When a Pb_Sn center in δ-AuSn (P63/mmc, no. 194) (1 in 16) is calculated with r2SCAN, the lattice constant a is 4.371 Å, the lattice constant c is 5.601 Å, the mean distance from the doped site to its 6 nearest neighbours is 2.976 Å and the change in volume per atom is 0.564 %.
When Ti3Pt3Ge2Si (I-4m2, no. 119) is calculated with PBE, the calculated smallest direct gap is 1.046 eV.
When BiAsFeAlO6 (R3, no. 146) is calculated with PBE, the density is 6.012 g/cm³, the mean distance to the nearest neighbour is 1.897 Å, the lattice constant a is 5.560 Å, the lattice constant c is 14.32 Å, the mean distance from Bi to its 6 nearest neighbours is 2.488 Å and the mean distance from As to its 6 nearest neighbours is 2.369 Å.
When the TiMoN2 (11-20) surface (P-6m2, no. 187) (5.7 Å film) is calculated with PBE, the surface energy is 2.59 J/m².
We ran PBE on ordered Sc0.6Al0.4N (R-3m, no. 166) and found that its calculated widest gap near the Fermi level is 0.315 eV and its calculated gap between filled and empty levels is 0.315 eV.
We ran PET-OMat-S (machine-learned potential) on Ta5WNb2C6 (Pm, no. 6) and found that its bulk modulus is 268 GPa.
We ran PBEsol on BaSrTi2O6 (Cm) and found that its lattice constant a is 7.956 Å, its lattice constant b is 7.864 Å, its lattice constant c is 3.938 Å and its β of the conventional cell is 90.11 °.
We ran PBE on a neutral Li_i center in GeTiO4 (Cmmm, no. 65) (24-atom cell, from the pure elements) (remark: doubtful: it includes the strain energy of another functional's geometry) and found that its formation energy is -0.81 eV.
We ran PBEsol on the ordered Ta2Se0.5S0.5 (110) surface (P4mm, no. 99) (9.4 Å film) and found that its density of states within about 0.2 eV of the Fermi level is 0.568 states/eV per atom.
When FeNiO2 (P4/mmm, no. 123) is calculated with PW91 (remark: doubtful), the density of states within about 0.4 eV of the Fermi level is 0.863 states/eV per atom and the spin polarisation near the Fermi level is -77.89 %.
When the fluorite CdF2 (110) surface (Fm-3m, no. 225) (9.5 Å film) is calculated with PBEsol, the ionization potential is 7.33 eV. In experiments on CdF2 (Fm-3m), the ionisation energy is 11.7 eV (photoemission threshold, UPS).
We ran PBEsol on Y3ScO6 (R3, no. 146) and found that its lattice constant a is 5.641 Å and its lattice constant c is 14.66 Å.